First-principles data

Crystal  Space group  Case  Functional  Mean nearest-neighbor separation [Å]  Minimum first-shell coordination distance d_min of Sc [Å]  First-shell Sc bond distance (max.) [Å]
Y5ScSb6  C2/m, #12  +1.5% biaxial strain in the (001) plane, other dimensions held  r²SCAN  3.073  3.042  3.049